First-principles data

formula	space group	theory	calculated least direct gap [eV]	lab value
Ba1 O4 Sn1 Sr1	I4mm	hybrid DFT (HSE06)	4.87	-
As4 Ba1 O6 Te1	P6/mmm	hybrid DFT (HSE06)	2.17	-
RbSnCl3	R3c	hybrid DFT (HSE06)	3.96	-
Cl1 Cr1 In1 O4	P4/n	hybrid DFT (HSE06)	3.80	-
ordered GeTe$_{0.5}$Se$_{0.5}$	Pm	r²SCAN+D4	0.09	-
F3 In1 Sn1	P4/nmm	hybrid DFT (HSE06)	4.08	-
Sr2CuO2Br	R-3m	hybrid DFT (HSE06)	4.23	-
corundum-type Ir$_2$O$_3$	-	DFT (r2SCAN)	1.46	-
Ag3 Cl6 Rh1	P$\bar{3}$1c	hybrid DFT (HSE06)	3.03	-
C4 Cs2 Mg1 N4 O4	I$\bar{4}$2m	DFT (r2SCAN)	5.11	-
Cs4ZnO3	Aea2	hybrid DFT (HSE06)	2.79	-
Li1 Nb1 O6 Sr3	R$\bar{3}$c	DFT (r2SCAN)	3.85	-
Li2SrO2	Pnma	hybrid DFT (HSE06)	5.75	-
Ca2MgH6	I4/mmm	DFT-PBEsol	3.03	-
Al23 N5 O27	R3m	hybrid DFT (HSE06)	5.79	Al23 N5 O27 (spinel, Fd-3m): band gap = 6.2 eV
Cs$_2$AgSbCl$_6$ double perovskite	Fm$\bar{3}$m	hybrid DFT (HSE06)	3.26	-